Computed values

rhombohedral CoNiSi₄ [R-3m]
functional: PBEsol
mass density: 5.03 g/cm3
energy above the convex hull of competing phases: -21 meV atom⁻¹
density of states at the Fermi level: 0.18 per eV per atom

rhombohedral HfTa₃C₄ [R-3m]
functional: r²SCAN
net magnetic moment μ: 0.00 μB/atom

orthorhombic SrCaTi₂O₆ [Pmc2₁]
functional: HSE06
net magnetic moment μ: 0.00 μB/atom

hexagonal InS [P6₃/mmc]
functional: strained cells' levels (r2SCAN, without spin-orbit coupling)
hole deformation potential Ξh: 2.6 eV

rhombohedral Sb₈Se₃ [R-3m]
functional: r2SCAN+rVV10
shear modulus: 24 GPa
tensile modulus: 59 GPa

rhombohedral Cd₅SeS₄ [R3m]
functional: AMSET without the carriers' screening of phonons (r2SCAN's bands fitted to HSE06's, with spin-orbit coupling)
hole mobility at 600 K (AMSET): 10 cm²/Vs
p-type PF_max (AMSET, 600 K): 2.6 μW/(cm K²)
thermoelectric power from AMSET for 10¹⁹ holes/cm³ at 600 K: 328 μV K⁻¹
peak p-type ZT at 600 K with an assumed lattice thermal conductivity: 0.12
hole drift mobility along the second-best axis at T = 600 K from AMSET: 14 cm²/Vs
intrinsic hole–polar-phonon scattering rate at 600 K: 183.5 per ps

tetragonal CaTa₂Ru₃ [P4/mmm]
functional: r²SCAN
atomic volume: 17.2 Å^3/atom

tetragonal SrIr₂In₂ (213) surface [I4/mmm]
functional: r2SCAN+rVV10
γ_surf: 1.37 J/m^2

hexagonal HoMgIn [P-62m]
functional: r2SCAN+rVV10
remark: 4f moments left out
net magnetic moment μ: 0.00 μB/atom

monoclinic Er₂Mo₂C₃ [C2/m]
functional: r²SCAN
spectral width of the hyperbolic region: 0.00 eV
chroma C*: 8
CIE 1976 lightness (L*): 73.2
CIELAB a*: -1
colour coordinate b*: 8
minimum plasma frequency over polarization directions: 2.41 eV

tetragonal MgZn₃Te₄ [I-42m]
functional: phonons at Γ and the response to a field (r2SCAN+rVV10)
total (electronic + ionic) dielectric constant passed to AMSET: 9.5
polar phonon effective energy ħω_eff: 27 meV

beta-Li₂SnO₃
functional: HSE06
calculated smallest direct gap: 5.32 eV
calculated electronic band gap Eg with SOC included: 5.19 eV
mass density: 5.04 g/cm3
energy above the convex hull of competing phases: -39 meV atom⁻¹
expt.: density 4.98 g/cm³ (β, single crystal, X-ray density, X-ray diffraction)

monoclinic BeGeAsP [Cc]
functional: r2SCAN's bands fitted to HSE06's (with spin-orbit coupling)
electronic band gap used (HSE06 hybrid functional, spin-orbit effects included): 1.32 eV

Al2Te3 [Cc], (100) surface
functional: r2SCAN+rVV10
remark: may be polar
γ_surf: 0.52 J/m^2

hexagonal RbSnP (11-23) surface [P6₃mc]
functional: r2SCAN+rVV10
γ_surf: 0.58 J/m^2

orthorhombic LuNb₂B₄ [Immm]
functional: linear response in r2SCAN
electron-phonon coupling constant λ (r2SCAN): 0.26

FeBrCl2 [C2/c]
functional: r2SCAN+U+rVV10
maximum on-site magnetic moment: 3.91 μ_B
Js: 0.00 T

HfSnO4 [P2/c]
functional: HSE06
calculated smallest direct gap: 5.31 eV
mass density: 8.29 g/cm3
energy above the convex hull of competing phases: 28 meV atom⁻¹

TiGeTe4 [Cmc21]
functional: vdW-DF3-opt2
atomic volume: 27.7 Å^3/atom

tetragonal AgCd₂AlTe₄ [I-42m]
functional: r²SCAN
enthalpy of formation: -0.50 eV/atom

tetragonal CuIn₅Se₈ [P-42m]
functional: Boltzmann equation in r2SCAN
Wigner coherence term as a fraction of the total lattice thermal conductivity at 300 K (r2SCAN, Boltzmann transport): 3.00 %
ratio of the largest to the smallest principal lattice thermal conductivity at 300 K calculated with r2SCAN: 1.15
minimum over directions of the r2SCAN lattice thermal conductivity (LTC) at 300 K: 3.25 W/mK
mode-averaged phonon linewidth normalized by frequency at 300 K with the r2SCAN meta-GGA: 1.4 %
average lattice thermal conductivity at 300 K from the Boltzmann transport equation with r2SCAN: 3.57 W/mK

tetragonal Fe₃Co₄ [I4/mmm]
functional: r²SCAN
enthalpy of formation: -0.19 eV/atom

mitrofanovite Pt3Te4 [R-3m]
functional: r2SCAN+D4
enthalpy of formation: -0.41 eV/atom

orthorhombic Rb₂PbO₃ [Cmc2₁]
functional: r2SCANh
optical dielectric constant: 3.30
lowest zone-center optical phonon frequency: 64 cm^-1
top of the phonon spectrum at Γ with the LO–TO correction applied: 632 cm^-1